Calculated properties

- amorphous Si3N4 with 4.3 NH2 and 4.3 NH per nm², bis(cyclopentadienyl)dihydridomolybdenum adsorbed, 1.16 nm² cell: optB88-vdW//r2SCAN+rVV10 (remark: not checked against measurements; one patch of a glass that a learned potential made; the slab has a lower form) adsorption energy for molecular (undissociated) adsorption, negative if favourable -0.96 eV
- amorphous SiO2 with 4.1 OH per nm², tetraisopropoxohafnium adsorbed on a full inhibitor layer of bis(dimethylamino)dimethylsilane (bound by SiMe2(NMe2)2 + H* → SiC4H12N* + C2H7N; 2.1 per nm²), less one molecule per cell,, 1.45 nm² cell: optB88-vdW//r2SCAN+rVV10 (remark: not checked against measurements; crowded by its periodic images; one patch of a glass that a learned potential made; the reference layer relaxed to a lower form; the slab has a lower form) adsorption energy for molecular (undissociated) adsorption, negative if favourable -1.63 eV
- pristine W(110), dicarbonyl(methylcyclopentadienyl)(nitrosyl)molybdenum adsorbed on a full inhibitor layer of aniline (bound by aniline → C6H6N* + ½ H2; 2.0 per nm²), less one molecule per cell,, 1.48 nm² supercell: r2SCAN+rVV10 (remark: not checked against measurements; the adsorbed molecule has taken so much charge that it has all but reacted) adsorption energy for molecular (undissociated) adsorption, negative if favourable -6.24 eV
- pristine Mo(110), MoO2Cl2 adsorbed on a full inhibitor layer of (dimethylamino)trimethylsilane (bound by SiMe3(NMe2) → SiC5H14N* + ½ H2; 2.0 per nm²), less one molecule per cell,, 1.54 nm² supercell: rev-vdW-DF2//r2SCAN+rVV10 (remark: not checked against measurements) adsorption energy for molecular (undissociated) adsorption, negative if favourable -5.04 eV
- pristine Ru(0001), HfCl4 adsorbed on a full inhibitor layer of hexanethiol (bound by HexSH → C6H13S* + ½ H2; 5.7 per nm²), less one molecule per cell,, 1.57 nm² supercell: optB88-vdW//r2SCAN+rVV10 (remark: not checked against measurements) adsorption energy for molecular (undissociated) adsorption, negative if favourable -0.68 eV
- bare (100) face of TiN, MoOF4 adsorbed on a full inhibitor layer of acetylacetone (enol) (bound by Hacac → C5H7O2* + ½ H2; 3.4 per nm²), 1.78 nm² supercell: r2SCAN+rVV10 (remark: not checked against measurements; its electronic state is in doubt; the adsorbed precursor is ionized, so this holds only at about one per cell) adsorption energy for molecular (undissociated) adsorption, negative if favourable -1.86 eV